Calculated properties

Co5Ni2Ga (space group Amm2, orthorhombic) by r2SCAN -> electronic DOS in a window of about ±0.4 eV centered on the Fermi energy 0.790 states/eV per atom, spin polarization near the Fermi level -60.47 %, maximum site-projected spin moment 1.978 Bohr magnetons